Simulation summary

amorphous 2:1:3 indium-gallium-zinc oxide, nearest metal to an H on metal at an O vacancy holding one H (charge -1; with two electrons trapped on metals) by HSE06 on r2SCAN geometries (remark: such values missed their lab check; a learned potential made the glass; most sites may ionize in a larger cell; some sites aren't minima in HSE06; some sites include a lasting rearrangement of the glass; most sites are probably less stable than at charge +1) => average magnitude of C_Q(⁷¹Ga) over 4 such Ga sites 18.3 MHz, absolute ⁷¹Ga C_Q (lowest of 4 sites where that metal is Ga) 13.9 MHz, highest gallium-71 quadrupolar coupling magnitude C_Q across 4 sites where the atom is gallium 26.3 MHz, 1σ scatter in the magnitude of C_Q(⁷¹Ga) over 4 sites occupied by Ga 5.4 MHz
Al7 B1 N8 (space group Cm), Ce$_{\mathrm{B}}$ defect, alloy with ordered site occupancies by HSE06 => nearest-neighbour Ce–N distance, charge state +1 2.18 Å, Δr(Ce) from the lattice site, q = +1 0.16 Å, nearest-neighbour Ce–N distance, charge state 0 2.28 Å, Δr(Ce) from the lattice site, q = 0 0.13 Å, nearest-neighbour Ce–N distance, charge state -2 2.26 Å, Δr(Ce) from the lattice site, q = -2 0.10 Å
Si on Ga's site with added H near the interface of Si3N4 on the polar faces of GaN, 0.8 Å deep in GaN, interface 1, Ga-face (0001) GaN/Si$_{3}$N$_{4}$ by HISS (remark: one site in one model; not checked against measurements) => binding energy with respect to atomic H (positive = exothermic binding), q = +1 → +1 0.80 eV, binding energy with respect to atomic H (positive = exothermic binding), q = 0 → 0 3.00 eV, binding energy with respect to free atomic hydrogen for a Fermi level at the GaN conduction-band edge (positive means favourable) 2.94 eV
fluorinated monoclinic ZrO2(-111), with 18.0 F per nm², reaction Zr* + 4 F* + 3 HBr(g) → Zr vacancy + ZrFBr3(g) + 3 HF(g) at a top Zr atom (originally bonded to 6 F; already out on the surface, 6.4 Å from its lattice site), in a rebuilt form of the surface, 1.33 nm² cell by rev-vdW-DF2//r2SCAN+rVV10 (remark: r2SCAN+rVV10 missed its lab check on which materials etch; the surface has many rebuilt forms, and lower ones may exist; the surface is metastable, as it has a lower form) => overall reaction energy, normalised to the number of atoms removed 2.67 eV
atomic Cl adsorbed on Si-terminated NbSi2(10-12) precovered with 7.8 CH3O per nm², 1.53 nm² cell by rev-vdW-DF2 (remark: the surface itself rearranges; the layer rearranges into a higher form than its reference, and a lower one may exist) => Bader charge on the adsorbate (net) -0.62 e, Δφ on adsorption 0.19 eV, ω$_{max}$ of the adsorbate (harmonic) 217 cm-1
indium zinc oxide (amorphous, 1 In per 3 Zn), O atom (bonded to 4 Zn at 1.95 to 2.02 Å), defect-free quenched configuration #7 by HSE06 on r2SCAN geometries (remark: such values missed their lab check; a learned potential made the glass) => NQCC C_Q for ¹⁷O -1.62 MHz
isolated Rh adatom at the A step of stepped Ni(111) (square microfacet) by r2SCAN+rVV10 (remark: this method missed its lab check on barriers) => upper-terrace diffusion barrier (hopping) 0.015 eV, E$_{a}$ for hopping along the step foot 0.581 eV, step-descent barrier by hopping, from the upper step edge 0.718 eV, Schwoebel barrier for hopping over the step edge (descent saddle less terrace saddle) 0.625 eV, exchange barrier for interlayer transport down the step, measured from the upper-edge site 0.130 eV, E$_{ES}$ (exchange), descent saddle relative to terrace saddle 0.037 eV
polar orthorhombic (Pca21) ZrO2 with N on 3.12% of the anion sites and compensating vacancies on 1.56% of the O sites, (111) film at 0% biaxial strain, Zr32O61N2 cell, lowest unconstrained path found for polarization reversal in 32 formula units by PBEsol (remark: not checked against measurements; its saddle is one of uniform reversal) => energy barrier for polarization reversal 30.5 meV per formula unit